Simulation summary

Calculations on Cd₂H₃F in Pn3̄m with PET-MAD-S 1.6 (machine-learned potential) (remark: doubtful: the cell and its end members may not have kept one structure) yield a formation energy referenced to the Fm3̄m phases of CdF₂ and CdH₂ of 63.65 meV/atom.